compound; case; theory; remark; specific resistance added to the clean boundary's [fΩ m²]; specific resistance [fΩ m²]; mean electron reflection probability [%]; Landauer conductance per area [×10¹⁵ S/m²]
Mo at the Σ5 (310)[001] symmetric tilt grain boundary in bcc W; substituting for W, 3.15 solute atoms per nm²; LAK + Landauer transport; "the same calculation in r2SCAN missed its lab check on pure metals' clean boundaries; may not be converged"; -0.050; 1.23; 48.5; 0.3943